{"formula": "BaPtN", "sg": "P42/mmc", "case": "+2.25% [100]/[001] shear strain", "xc": "PBEsol", "mean density of states in a window of roughly ±0.2 eV centred on EF [states/eV per atom]": 0.282, "ΔE vs. the undeformed cell [meV atom⁻¹]": 1.081, "shear stress τ [GPa]": 0.758}
{"formula": "NaMnPO5", "sg": "P-1", "case": "+1.5% [001]/[010] shear strain", "xc": "r2SCAN", "remark": "doubtful", "effective mass of electrons [m_e]": 2.24}
{"formula": "C17H22B10", "sg": "P-1", "case": "at 0.5 gigapascals", "xc": "rVV10", "remark": "doubtful", "effective mass of electrons [m_e]": 4.54}
{"formula": "ScPbIO6", "sg": "P312", "xc": "GW (G0W0 from HSE06)", "calculated direct band gap [eV]": 4.610}
{"formula": "Pb4SnS5", "sg": "R-3m", "xc": "HSE06", "calculated direct band gap [eV]": 0.618}
{"formula": "VPt2SSe5", "sg": "P3m1", "case": "alternating spin-up and spin-down (10-10) planes", "xc": "HSE06", "net magnetic moment μ [μ_B/atom]": 0.00}
{"formula": "TaP", "sg": "Fm-3m", "xc": "HSE06", "volume per atom [Å^3/atom]": 15.9}
{"formula": "MnAuIn", "sg": "I4mm", "xc": "PBEsol+DMFT", "largest long-lived d-shell local moment in the paramagnetic state [Bohr magnetons]": 3.562, "maximum instantaneous local moment of a d shell [Bohr magnetons]": 3.692}